Compound & Space group & System & Theory & Result \\
\hline
Ru2Ge & Pnma & Ru-99 Moessbauer spectrometry & DFT (r2SCAN) & mean isomer shift δ with respect to metallic ruthenium -0.45 mm/s \\
Zr2GeC MAX phase & P63/mmc & - & DFT (r2SCAN) & density of states at the Fermi level 0.39 per eV per atom \\